Computed values

| Compound | Symmetry | Functional | Remark | Heat of formation [eV/atom] |
|---|---|---|---|---|
| Ti2TaNbC3 | R3m | r²SCAN+SOC | doubtful: it includes the strain energy of another functional's geometry | -0.8 |
| Sr8Ir4Co3Pt | R3m | r²SCAN | doubtful: it includes the strain energy of another functional's geometry | -0.3 |
| SrMgAl4 | P6/mmm | PET-OMat-S (machine-learned potential) | - | -0.1 |
| Pd4Au3Sn | I4/mmm | PET-OMAD-S (machine-learned potential) | - | -0.3 |
| Sn4Hg2Se2STe3 | Pm | PBEsol | - | -0.3 |
| MgYAl | P-62m | HSE06 | doubtful: it includes the strain energy of another functional's geometry | -0.4 |
| Ta5Ti3C8 | R3m | LDA | doubtful: it includes the strain energy of another functional's geometry | -0.8 |
| Y3ScGa2Se6 | Cm | MACE-MPA-0 (machine-learned potential) | - | -1.3 |
| LaPd4Sn2 | P42/mnm | MACE-MPA-0 (machine-learned potential) | - | -0.7 |
| YSc2ZrSb2 | I4mm | HSE06 | doubtful: it includes the strain energy of another functional's geometry | -0.9 |
| La4PSe3 | I4/mmm | vdW-DF3-opt1 | - | -2.0 |
| Zr3NbS8 | R-3m | r²SCAN+rVV10 | - | -1.7 |